{"formula": "Br₆Cs₂Sb", "sg": "#225", "xc": "r2SCAN+rVV10, for the best-conducting or the mean polarisation", "photon energy at which transitions between bands give an ε2 of 1 for the best-conducting or the mean polarisation [eV]": 1.95, "energy of the lowest plasmon for the best-conducting or the mean polarisation [eV]": 0.69}
{"formula": "AgBaO₂", "sg": "#123", "xc": "r2SCAN, for the best-conducting or the mean polarisation", "photon energy at which transitions between bands give an ε2 of 1 for the best-conducting or the mean polarisation [eV]": 1.44, "energy of the lowest plasmon for the best-conducting or the mean polarisation [eV]": 2.37}
{"formula": "AgO₂Sr", "sg": "#63", "xc": "r2SCAN+rVV10, for the best-conducting or the mean polarisation", "photon energy at which transitions between bands give an ε2 of 1 for the best-conducting or the mean polarisation [eV]": 3.03, "energy of the lowest plasmon for the best-conducting or the mean polarisation [eV]": 2.69}
{"formula": "ZrCl2F", "sg": "Cmcm", "xc": "r2SCAN+D4, for the best-conducting or the mean polarisation", "photon energy at which transitions between bands give an ε2 of 1 for the best-conducting or the mean polarisation [eV]": 0.36, "energy of the lowest plasmon for the best-conducting or the mean polarisation [eV]": 2.54}
{"formula": "CaTeBrF", "sg": "P4/nmm", "xc": "r2SCAN+rVV10, for the best-conducting or the mean polarisation", "photon energy at which transitions between bands give an ε2 of 1 for the best-conducting or the mean polarisation [eV]": 1.29}
{"formula": "BrCa₂F₂", "sg": "#139", "xc": "r2SCAN, for the best-conducting or the mean polarisation", "photon energy at which transitions between bands give an ε2 of 1 for the best-conducting or the mean polarisation [eV]": 0.41}
{"formula": "KTe", "sg": "Cmcm", "xc": "r2SCAN+rVV10, for the best-conducting or the mean polarisation", "photon energy at which transitions between bands give an ε2 of 1 for the best-conducting or the mean polarisation [eV]": 2.14, "energy of the lowest plasmon for the best-conducting or the mean polarisation [eV]": 1.42}